Calculated properties

Mo8Sc7NiBa16O48 (space group Fmmm, orthorhombic) / r2SCAN+U / calculated electronic band gap: 0.9 eV
CuPd6Fe2 (space group Fmmm, orthorhombic) / r²SCAN / shear modulus of elasticity: 56 GPa / tensile modulus: 152 GPa
Ga2Se5 (space group C2/m, monoclinic) / r2SCAN+rVV10 / energy cost of exfoliation per unit area (ΔE_exf): 17.8 meV Å⁻²
sillenite-type TiBi12O20 / r²SCAN / mass per unit volume: 8.96 g/cm^3 / energy relative to competing phases: -8 meV/atom / cohesive energy per atom: 4.18 eV/atom; vs experiment: density = 9.1 g/cm³ (sillenite, single crystal, pycnometry)
TiLa8Sr2Si5O26 (space group P1, triclinic) / r²SCAN / cell volume per atom: 14 Å^3/atom
ZnCd5O6 (space group C2/m, monoclinic), Al_i center / r²SCAN (remark: may include the filling of a band) / Al binding energy (one added atom): 0.78 eV / intercalation voltage for one added Al atom: 0.26 V
Y2CoNi5 (space group R3m) / r²SCAN (remark: the magnetic order is undecided) / maximum atomic magnetic moment μ_max: 1.75 μ_B / volume magnetization μ0M: 0.23 T / magnitude of the spin polarization at the Fermi level: 45 % / energy gain of the FM state over the most stable alternative spin configuration: 4 meV per magnetic atom
Fe3MnTi2 (space group P6_3/mmc, hexagonal), temperature: 1200 / PET-OMat / spread in axial thermal expansivity (largest minus smallest) from 300 to 1200 K, by molecular dynamics with a foundation-model potential: 2.9 10⁻⁶/K
Sc3S (space group Cmcm, orthorhombic) / r²SCAN / shear modulus of elasticity: 50 GPa / tensile modulus: 122 GPa
Zr3PtC (space group Cmcm) / r²SCAN / incompressibility: 164 GPa
ZnSc4S2 (130) (space group Cmcm, orthorhombic) / r²SCAN / surface energy per unit area: 0.9 J/m^2
orthorhombic YF3 (space group Pnma) / r²SCAN / mass per unit volume: 5.06 g/cm^3 / cohesive energy per atom: 6.18 eV/atom; vs experiment: density = 5.069 g/cm³, cohesive energy = 6.14 eV per atom (heats of formation)
PtPd6Ta (001) (space group I4/mmm, tetragonal) / the study of adsorption in the RPA (on RPBE's orbitals and structures) / RPA site-preference energy of CO (top minus best other site): 0.49 eV / energy of on-top H relative to its most favourable other adsorption site in the random phase approximation: 0.38 eV
Y2Ge5 (space group Pmmn), (110) surface / r²SCAN / surface energy per unit area: 0.9 J/m^2
ScV3O9 (space group P21/m) / HSE06 / calculated electronic band gap: 1.9 eV
CaCr2O4 (space group Pnma) / r²SCAN / mass per unit volume: 4.84 g/cm^3 / energy relative to competing phases: -67 meV/atom / cohesive energy per atom: 5.64 eV/atom; vs experiment: density = 4.87 g/cm³ (β)